{"compound": "MnCoRhSn intermetallic", "space_group": "Pmmm", "method": "DFT (PBEsol)", "energy of formation [eV/atom]": -0.15}
{"compound": "In4P3N", "space_group": "R3m", "method": "DFT (PBEsol)", "energy of formation [eV/atom]": -0.03}
{"compound": "ScLu3Zr2 intermetallic", "space_group": "P-62m", "method": "r2SCAN+SOC", "energy of formation [eV/atom]": 0.02}
{"compound": "scandium rhodium copper boride ScRh2CuB", "space_group": "P4/mmm", "method": "DFT (PBEsol)", "energy of formation [eV/atom]": -0.56}
{"compound": "Al2Co3RhNi2", "space_group": "Fmmm", "method": "N12", "energy of formation [eV/atom]": -0.31}
{"compound": "Ag5Zn intermetallic", "space_group": "Pmmm", "method": "AM05", "remark": "doubtful: it includes the strain energy of another functional's geometry", "energy of formation [eV/atom]": -0.02}
{"compound": "La2InGa3Al4 intermetallic", "space_group": "Amm2", "method": "DFT-LDA", "energy of formation [eV/atom]": -0.45}
{"compound": "Ca2GeSi", "space_group": "Amm2", "method": "HSE06 hybrid DFT", "remark": "doubtful: it includes the strain energy of another functional's geometry", "energy of formation [eV/atom]": -0.60}
{"compound": "MnTlSn intermetallic", "space_group": "I4mm", "method": "HSE06 hybrid DFT", "remark": "doubtful: it relaxed to a cell whose proportions differ from the given one's by over 8%", "energy of formation [eV/atom]": 0.16}
{"compound": "Al2Sr2Si2PN5", "space_group": "P1", "method": "DFT-LDA", "remark": "doubtful: it includes the strain energy of another functional's geometry", "energy of formation [eV/atom]": -1.35}
{"compound": "thallium copper sulfide TlCu3S2", "space_group": "C2/m", "method": "BEEF-vdW", "energy of formation [eV/atom]": -0.26, "observed": "formation enthalpy = -145.8 kJ/mol, or -0.2519 eV/atom (298 K, EMF)"}
{"compound": "Si5C", "space_group": "Imm2", "method": "SevenNet-l3i5 (machine-learned potential)", "remark": "doubtful: it relaxed to a cell whose proportions differ from the given one's by over 8%", "energy of formation [eV/atom]": 0.13}
{"compound": "TiAuZn", "space_group": "P4mm", "method": "r2SCAN+rVV10", "energy of formation [eV/atom]": -0.32}
{"compound": "HfCu3S4", "space_group": "P-43m", "method": "DFT-LDA", "energy of formation [eV/atom]": -0.68}
{"compound": "ScZnAsO", "space_group": "P4/nmm", "method": "DFT (PBEsol)", "energy of formation [eV/atom]": -1.70}
{"compound": "HgCu2GeS3Te", "space_group": "Cm", "method": "PET-OMat-S (machine-learned potential)", "energy of formation [eV/atom]": -0.23}
{"compound": "Co7Ge", "space_group": "Fm-3m", "method": "RPA@PBEsol", "remark": "doubtful: it includes the strain energy of another functional's geometry", "energy of formation [eV/atom]": -0.04}
{"compound": "InB4NAs4", "space_group": "R3m", "method": "PBEsol+D3(BJ)", "energy of formation [eV/atom]": -0.07}
{"compound": "YHfCu4 intermetallic", "space_group": "P4/mmm", "method": "mBEEF", "remark": "doubtful: it includes the strain energy of another functional's geometry", "energy of formation [eV/atom]": -0.17}
{"compound": "GaRbGeBr2Cl4", "space_group": "C2", "method": "DFT (PBEsol)", "energy of formation [eV/atom]": -1.19}
{"compound": "silver titanium indium oxide Ag2TiInO4", "space_group": "C2/m", "method": "N12", "remark": "not the ground state; doubtful: it includes the strain energy of another functional's geometry", "energy of formation [eV/atom]": -1.39}
{"compound": "IrTiCu6 intermetallic", "space_group": "P4/mmm", "method": "DFT (PBEsol)", "energy of formation [eV/atom]": 0.09}
{"compound": "magnesium zinc sulfide MgZn4S5", "space_group": "R3m", "method": "DFT-LDA", "energy of formation [eV/atom]": -0.95}
{"compound": "Cd4SSe3", "space_group": "Pmmm", "method": "HSE06 hybrid DFT", "energy of formation [eV/atom]": -0.62}